When Al2 Ca1 Ir1 (Pnma) is calculated with r2SCAN meta-GGA, the imaginary part of the interband dielectric function at 0.5 eV is 39, the imaginary part of the interband dielectric function at 0.75 eV is 27, the imaginary part of the interband dielectric function at 1 eV is 28, the imaginary part of the interband dielectric function at 1.25 eV is 28, the imaginary part of the interband dielectric function at 1.5 eV is 21 and the imaginary part of the interband dielectric function at 2 eV is 17. When As1 Ti2 (Pnma) is calculated with r2SCAN meta-GGA, the imaginary part of the interband dielectric function at 3 eV is 13 and the imaginary part of the interband dielectric function at 5 eV is 11. We ran r2SCAN meta-GGA on LaNiCuAl2 (P4/nmm) and found that its imaginary part of the interband dielectric function at 3 eV is 10 and its imaginary part of the interband dielectric function at 5 eV is 8.6. We ran r2SCAN meta-GGA on Mo1 Ru5 Sc4 (P4/mmm) and found that its imaginary part of the interband dielectric function at 0.5 eV is 61, its imaginary part of the interband dielectric function at 0.75 eV is 28, its imaginary part of the interband dielectric function at 1 eV is 27, its imaginary part of the interband dielectric function at 1.25 eV is 36, its imaginary part of the interband dielectric function at 1.5 eV is 22 and its imaginary part of the interband dielectric function at 2 eV is 21.